| formula | symmetry | system | theory | remark | conduction-band effective mass [m_e] | measured |
|---|---|---|---|---|---|---|
| Au8O3S | P-42m | -0.8% biaxial strain in the (001) plane | DFT-LDA | - | 0.61 | - |
| MgTiO3 | C2/m | +2% biaxial strain in the (001) plane | r2SCAN meta-GGA | - | 4.84 | - |
| Al$_{8}$AsPSb$_{6}$ | Amm2, orthorhombic | +3.6% shear deformation between [001] and [100] | DFT-LDA | - | 0.16 | - |
| Sn3SiSe8 | P-3m1 | - | PBE+D3(BJ) | doubtful: the gap is so narrow that the bands may be inverted | 0.32 | - |
| GeSi$_{3}$O$_{8}$ | C2, monoclinic | biaxial ε$_{∥}$ = -0.5%, (001) plane | DFT (PBEsol) | - | 0.62 | - |
| Sn$_{3}$Si$_{3}$N$_{8}$ | Pm, monoclinic | +2.4% (010) biaxial strain, out-of-plane dimension fixed | r2SCAN meta-GGA | - | 0.28 | - |
| SrPbTi$_{2}$O$_{6}$ | P4/mmm, tetragonal | biaxial ε$_{∥}$ = +2.4%, (001) plane | r2SCAN meta-GGA | - | 0.71 | - |
| InAlO$_{3}$ | R3m, rhombohedral | with the lattice vectors of GaAlO$_{3}$ | rSCAN | - | 0.44 | - |
| AuSbSSe | R3m, rhombohedral | at 3 GPa | DFT (PBEsol) | - | 0.24 | - |
| InGa$_{4}$AlN$_{6}$ | Cm, monoclinic | - | MS2 | - | 0.16 | - |
| WMoO$_{6}$ | - | 2D sheet, -2% in-plane uniaxial strain perpendicular to the shortest lattice vector | DFT (PBEsol) | - | 0.36 | - |
| GeZrTi2O8 | I-4m2 | on the lattice of HfZrTi2O8 | DFT (PBE) | - | 0.85 | - |
| rutile SnO2 | P42/mnm | -1.5% uniaxial strain along [001] | DFT (PBEsol) | - | 0.19 | unstrained SnO2 (P42/mnm): electron mass 0.3 m_e (density-of-states) |
| SrAl$_{2}$SnO$_{6}$ | Imm2, orthorhombic | - | DFT (PBE) | - | 0.29 | - |
| Zn4S2SeTe | Pmm2 | - | DFT (PBE) | - | 0.13 | - |
| Mo$_{2}$S$_{3}$Se | P$\bar{3}$m1, trigonal | biaxial ε$_{∥}$ = +2%, (0001) plane | GFN1-xTB (tight binding) | doubtful: it relaxed to a cell whose proportions differ from the given one's by over 8% | 0.85 | - |
| cristobalite-like GeSe2 | I-42d | -0.8% uniaxial strain along [100] | DFT (PBEsol) | - | 0.53 | - |
| Si$_{2}$GeO$_{6}$ | C222, orthorhombic | biaxial ε$_{∥}$ = -2%, (001) plane | DFT-LDA | - | 0.54 | - |
| HfSeS | P$\bar{3}$m1, trigonal | +3% (0001) biaxial strain, out-of-plane dimension fixed | DFT-LDA | - | 0.52 | - |
| SrHfO3 | P63/mmc | on the lattice of SrTiO3 | r2SCAN meta-GGA | - | 0.50 | - |
| In$_{3}$GaAl$_{2}$N$_{6}$ | P3m1, trigonal | -2% uniaxial deformation along [0001] | DFT (PBEsol) | - | 0.11 | - |
| ScInAlN$_{3}$ | P3m1, trigonal | - | DFT (PBE) | - | 0.53 | - |
| Li$_{2}$TaNbO$_{6}$ | R$\bar{3}$, rhombohedral | - | DFT (PBE) | - | 0.63 | - |
| Ca$_{2}$Mg$_{4}$SbBi$_{3}$ | Cm, monoclinic | - | PW91 | doubtful | 0.06 | - |